1. CHf$_{2}$Zr (#12): r2SCAN mean distance from Hf to its 2 nearest neighbours 2.256 Å
2. HfZr2N (C2): r2SCAN mean distance from Hf to its 2 nearest neighbours 2.236 Å, mean distance from Zr to its 2 nearest neighbours 2.267 Å